Calculated properties

Within r2SCAN+rVV10, trigonal ordered MgTe0.5Se0.5 in P3m1 is found to have an elastic modulus c11 of 64.3 GPa, an elastic modulus c12 of 35.8 GPa, an elastic modulus c13 of 30.3 GPa, an elastic modulus c33 of 68.3 GPa, an elastic modulus c44 of 12.7 GPa and an elastic modulus c14 of -1.0 GPa.
Within HSE, triclinic Tl3RuBr7 in P1 is found to have a calculated energy gap of 1.2 eV.
Within r²SCAN, TiWMn in I4mm is found to have an elastic modulus c11 of 436 GPa, an elastic modulus c12 of 124 GPa, an elastic modulus c13 of 150 GPa, an elastic modulus c33 of 367 GPa, an elastic modulus c44 of 115 GPa and an elastic modulus c66 of 98.4 GPa.
Within r2SCAN+U+rVV10, monoclinic ordered VI1.5Br1.5 in Pm is found to have a volume per atom of 32 A^3/atom.
monoclinic Rb3Y2ZrS6 in C2/m was studied in r2SCAN+rVV10, where its Bader volume averaged over Rb sites equals 26.3 Å^3, its Bader volume averaged over Y sites equals 14.7 Å^3, its Bader volume averaged over Zr sites equals 13.6 Å^3 and its Bader volume averaged over S sites equals 31.1 Å^3.
Within r2SCAN+U, pyrochlore Tm2Mn2O7 is found to have an avg. spin mag. moment per Mn (own + induced) of 3 μB.
Within r²SCAN, monoclinic ThB12H12 in Cc is found to have a volume per atom of 10 A^3/atom.
Within r²SCAN, rhombohedral ordered In0.5Ga0.5F3 in R-3 is found to have an elastic modulus c15 of -9.7 GPa.
YCd3 in Fm-3m was studied in r²SCAN, where its absorption cross section per unit volume of a small sphere in water from 400 to 700 nm equals 13 μm²/μm³ and its absorption cross section per unit volume of a small sphere in water from 700 to 1350 nm equals 5.2 μm²/μm³.
Within r2SCAN+rVV10, Cs3KCd2Cl8 in P-3m1 is found to have an energy separation between the two highest valence bands of 0.00 eV.
triclinic C11H12F6 in P-1 was studied in r2SCAN+rVV10 shifted to the HSE06 gap, where its RI (long-wavelength limit) equals 1.59, its electronic dielectric constant equals 2.51, its real part of the complex refractive index at 589 nm equals 1.60, its birefringence Δn at long wavelengths equals 0.144, its birefringence at a wavelength of 589 nm equals 0.159 and its Abbe number Vd equals 42.
Within r2SCAN+rVV10, Na2TlPuI6 in R3 is found to have a dNN(Pu–I) of 3.10 angstrom, a dNN(Na–I) of 3.15 angstrom and a dNN(Tl–I) of 3.38 angstrom.
Within r²SCAN, tetragonal Sr2PtGa7 in P-4m2 is found to have a calculated band gap in the presence of spin-orbit coupling of 0.00 eV.
Within r²SCAN, tetragonal Y3AgGa12 in P4/mmm is found to have a hyperbolic bandwidth of 0.00 eV and an average interband ε₂ between 800 and 2500 nm of 63.
tetragonal Ba2Ca2Bi2S in I4/mmm was studied in r2SCAN shifted to the HSE06 gap+SOC, where its calculated E_onset − Eg equals 0.01 eV, its E_onset (direct absorption, α = 10/μm) equals 1.63 eV, its absorption coefficient at 589 nm from direct transitions equals 27 per μm and its theoretical maximum power conversion efficiency of a 0.5 μm thick solar cell from direct absorption equals 13.0 %.
Within r2SCAN+rVV10, orthorhombic BaSr2Pd2 in Cmc21 is found to have a first-neighbor distance r(Pd–Pd) of 2.87 angstrom, a dNN(Sr–Pd) of 3.08 angstrom and a dNN(Ba–Pd) of 3.14 angstrom.